When the reactant complex of the gas-phase protolysis W(NH2)Cl4 + NH3 → W(NH2)2Cl3 + HCl (doublet) is calculated with ωB97X-D3(BJ), the r(W–Cl) of the scissile bond is 2.31 angstrom, the bond order (Mayer) of the W–Cl bond broken on going from reactants to products is 1.05, the r(H–N) of the scissile bond is 1.02 angstrom, the bond order (Mayer) of the H–N bond broken on going from reactants to products is 0.95, the r(W–N) for the bond made in the reaction is 2.31 angstrom and the W-N Mayer bond order (bond formed by the reaction) is 0.44.
We ran ωB97X-D3(BJ) on the gas-phase protolysis transition state [WCl6···(CH3)3CNH2]‡ leading to W((CH3)3CNH)Cl5 + HCl (singlet path) and found that its breaking W–Cl bond length is 3.52 angstrom, its Mayer bond order (MBO) of the W–Cl bond being broken is 0.28, its breaking H–N bond length is 1.10 angstrom, its Mayer bond order (MBO) of the H–N bond being broken is 0.70, its d(W–N) of the forming bond is 2.17 angstrom and its Mayer bond order (MBO) of the W–N bond being formed is 0.68.
We ran ωB97X-D3(BJ) on the protonolysis reaction WCl6(g) + H2O2(g) → W(OOH)Cl5(g) + HCl(g) and found that its W–Cl interatomic distance for the bond that reacts in the first reactant is 2.27 angstrom, its BO_Mayer(W–Cl) of the reacting bond in reactant 1 is 1.17, its Hirshfeld stockholder charge of the first reactant's tungsten atom is 0.57 e, its bond distance d(H–O) (reactant 2, reacting bond) is 0.97 angstrom and its Mayer bond order (MBO) of the reactive H–O bond in the second reactant is 0.98.